Simulation summary

With DFT (PBEsol), we obtain for Pd2Cr5V [P-4m2, tetragonal] a calculated E_gap of 0.0 eV. Calculations on Zn4Ag4TaSc7 [I4/mmm, tetragonal] (close pair) with HSE06 hybrid DFT (remark: doubtful: it includes the strain energy of another functional's geometry) yield an E_int of the pair (< 0 for attraction) of -0.492 eV. With DFT (PBEsol), we obtain for Ir incorporated on the Ni sublattice (site 1 of 2) in ZnNi4O8 [R-3m, rhombohedral] (1 in 8) (remark: not the ground state) a M_tot per cell of 2.947 Bohr magnetons and a maximum local spin moment of 1.396 Bohr magnetons. With r2SCAN meta-GGA, we obtain for neutral interstitial vanadium in V2HfSrO8 [P-3m1, trigonal] (36-atom cell) (remark: doubtful) a maximum local spin moment of 1.673 Bohr magnetons. With DFT (PBEsol), we obtain for As incorporated on the Ru sublattice in Al3Ru2 [I4/mmm, tetragonal] (25% As) a density of electronic states g(E) within roughly 0.4 eV on either side of the Fermi level of 0.238 states/eV per atom. Calculations on a neutral vacant Hf site in VNb2Hf2C5 [R-3m, rhombohedral] (40-atom cell, from the pure elements) with DFT (PBEsol) yield an energy of formation of 8.1 eV. With vdW-DF-C09, we obtain for a 2D form of Mn2GeBr6 [C2/m, monoclinic] (2 layers) a magnetization M of 1.1 μB/atom. Calculations on Ga4Ir2Sc3 (100) [C2/m, monoclinic] (8.5 Å film) with r2SCAN meta-GGA yield a density of electronic states g(E) within roughly 0.2 eV on either side of the Fermi level of 0.664 states/eV per atom. Calculations on W6Ta (100) [I4/mmm, tetragonal] (7.9 Å film) with HSE06 hybrid DFT yield a density of electronic states g(E) within roughly 0.2 eV on either side of the Fermi level of 0.715 states/eV per atom. Calculations on the (010) surface of VNbO4 [C2/c] (10.0 Å film) with r2SCAN meta-GGA (remark: doubtful: the cell isn't fully relaxed) yield a maximum local spin moment of 1.584 Bohr magnetons. With r2SCAN meta-GGA, we obtain for Zr2Hf2SO5 [P1, triclinic] a ρ_calc of 7.707 g/cc, an average distance from each atom to its closest neighbor of 2.163 Å, a cell parameter a of 5.487 Å, a b of 5.492 Å, a lattice constant c of 5.551 Å and a mean bond length at the S site for 4-fold coordination of 2.506 Å. With HSE06 hybrid DFT, we obtain for NiCaAsN (100) [P4/nmm, tetragonal] (5.5 Å film) a work function Φ of 3.1 eV. Calculations on Co3Fe3Mn2Hf4 [P-1, triclinic] with DFT (PBEsol) yield an enthalpy of formation of -0.3 eV per atom. Calculations on the (010) surface of Cd2HgSSe2 [Cmc21] (7.4 Å film) with SevenNet-l3i5 (machine-learned potential) yield a surface formation energy of 0.2 J/m^2. With DFT (PBEsol), we obtain for TiFeAs [P-62m] a cell parameter a of 6.087 Å, a lattice constant c of 3.667 Å, a ρ_calc of 7.564 g/cc, an average distance from each atom to its closest neighbor of 2.424 Å and a mean bond length at the Ti site for 15-fold coordination of 2.838 Å. With BLYP, we obtain for a neutral vacant C site (next to 4 Nb and 2 Ti) in Nb3Ti3C2N4 [Pm, monoclinic] (24-atom cell) a density of electronic states g(E) within roughly 0.4 eV on either side of the Fermi level of 0.412 states/eV per atom. Calculations on a neutral B vacancy (site 2 of 2) in BaBS3 [P1] (30-atom cell, from the pure elements) with DFT-LDA (remark: doubtful: it includes the strain energy of another functional's geometry) yield an energy of formation of 2.8 eV. With HSE06 hybrid DFT, we obtain for W5Ta (100) [C2/m, monoclinic] (14.3 Å film) a calculated E_gap of 0.0 eV. Calculations on SnSi2Ge3 (010) [Cmc21, orthorhombic] (10.5 Å film, hydrogen-capped) with r2SCAN meta-GGA yield an ionization potential (IP) of 4.0 eV. With HSE12s, we obtain for InAg2Au3 (11-20) [P-6m2, hexagonal] (4.4 Å film) (remark: doubtful: it includes the strain energy of another functional's geometry) a surface formation energy of 0.8 J/m^2. With MS1, we obtain for Cu3Ag2 (101) [P4/mmm, tetragonal] (8.3 Å film) a work function Φ of 4.3 eV. Calculations on CoLaSi3 [I4mm, tetragonal] with PET-OMat-S (machine-learned potential) yield an enthalpy of formation of -0.7 eV per atom. With r2SCAN meta-GGA, we obtain for Cd incorporated on the Zn sublattice in ZnAuLaAs2 [P3m1, trigonal] (1 in 9) a cell parameter a of 4.353 Å, a lattice constant c of 7.003 Å, a mean dopant-site bond length (CN = 4) of 2.737 Å and a relative change in volume per atom of 0.730 %. Calculations on the (11-20) surface of MgCdHg3S5 [R3m] (8.3 Å film) with r2SCAN meta-GGA yield an ionization potential (IP) of 6.1 eV.